Task: estimate the r2SCAN+rVV10 result for rhombohedral Na3Y3NpSe8 (R-3m).
Answer: net magnetic moment 0.00 μB per atom

Task: estimate the r2SCAN meta-GGA result for tetragonal MgTi4Pt5 (P4/mmm).
Answer: net magnetic moment 0.00 μB per atom

Task: estimate the r2SCAN meta-GGA result for orthorhombic Sc3Zn2Ga3 (Cmcm).
Answer: net magnetic moment 0.10 μB per atom

Task: estimate the r2SCAN meta-GGA result for RbNpWO6 (Imma).
Answer: net magnetic moment 0.22 μB per atom

Q: What does r2SCAN meta-GGA give for LaGdO2Cl2 (P4mm)?
A: The net magnetic moment is 0.00 μB per atom.

Q: What does r2SCAN+U give for monoclinic CsPuO4 (P2_1/c)?
A: The net magnetic moment is 0.00 μB per atom.

Q: What does r2SCAN meta-GGA give for monoclinic Ta5Mn (C2/m)?
A: The net magnetic moment is 0.00 μB per atom.

Q: What does r2SCAN meta-GGA give for CeOsSi (P4/nmm)?
A: The net magnetic moment is 0.00 μB per atom.

Task: estimate the r2SCAN meta-GGA result for orthorhombic Cr3Mn3B8 (Pmm2).
Answer: net magnetic moment 0.60 μB per atom

Q: What does r2SCAN meta-GGA give for monoclinic AcAg2F6 (C2/m)?
A: The net magnetic moment is 0.11 μB per atom.

Q: What does r2SCAN meta-GGA give for triclinic Ce4Ga2O4S5 (P1)?
A: The net magnetic moment is 0.13 μB per atom.

Task: estimate the r2SCAN+U+rVV10 result for triclinic C10H22MnN4O16P4 (P-1).
Answer: net magnetic moment 0.09 μB per atom

Q: What does r2SCAN meta-GGA give for cubic Sr2Ca6RhAg (Fm-3m)?
A: The net magnetic moment is 0.08 μB per atom.

Task: estimate the r2SCAN+U result for triclinic Ni2InGeO6 (P1).
Answer: net magnetic moment 0.00 μB per atom

Task: estimate the r2SCAN+U+rVV10 result for triclinic RbTl2MnBr6 (P1).
Answer: net magnetic moment 0.40 μB per atom

Q: What does r2SCAN meta-GGA give for tetragonal VZn2Ga (P4/mmm)?
A: The net magnetic moment is 0.00 μB per atom.

Q: What does r2SCAN meta-GGA give for tetragonal V5Cr4 (I4/mmm)?
A: The net magnetic moment is 0.00 μB per atom.

Task: estimate the r2SCAN meta-GGA result for orthorhombic V2Fe2Co (Cmc2_1).
Answer: net magnetic moment 0.61 μB per atom

Q: What does r2SCAN meta-GGA give for Sc3ZnC (R-3c)?
A: The net magnetic moment is 0.00 μB per atom.

Task: estimate the r2SCAN meta-GGA result for rhombohedral Am6ZrO12 (R-3).
Answer: net magnetic moment 1.79 μB per atom

Q: What does r2SCAN+rVV10 give for Ba2UAs3 (C2/m)?
A: The net magnetic moment is 0.00 μB per atom.

Q: What does r2SCAN+U give for β-Cr2P2O7?
A: The net magnetic moment is 0.00 μB per atom.

Task: estimate the r2SCAN meta-GGA result for cubic Fe3Al (Pm-3n).
Answer: net magnetic moment 1.82 μB per atom
Measurements on Fe3Al (Fm-3m) find a saturation moment per atom of 1.3 μB.

Q: What does r2SCAN+rVV10 give for NaIn2PuBr6 (R3)?
A: The net magnetic moment is 0.50 μB per atom.

Task: estimate the r2SCAN meta-GGA result for orthorhombic GdAuAs2 (Pnma).
Answer: net magnetic moment 0.00 μB per atom

Q: What does r2SCAN meta-GGA give for tetragonal ScZrFeCo (P4mm)?
A: The net magnetic moment is 0.01 μB per atom.

Q: What does r2SCAN+U give for rhombohedral YFeF6 (R-3)?
A: The net magnetic moment is 0.00 μB per atom.

Task: estimate the r2SCAN meta-GGA result for orthorhombic CoRhIr4 (Cmc2_1).
Answer: net magnetic moment 0.00 μB per atom

Task: estimate the r2SCAN meta-GGA result for monoclinic Ba2Fe2As2N (C2/m).
Answer: net magnetic moment 0.00 μB per atom

Task: estimate the r2SCAN meta-GGA result for tetragonal Ba3Sr4Mg (P4/mmm).
Answer: net magnetic moment 0.02 μB per atom

Task: estimate the r2SCAN meta-GGA result for monoclinic Ra2AcRuO6 (C2/m).
Answer: net magnetic moment 0.00 μB per atom

Task: estimate the r2SCAN+U result for monoclinic MnSb2O6Te (C2/c).
Answer: net magnetic moment 0.00 μB per atom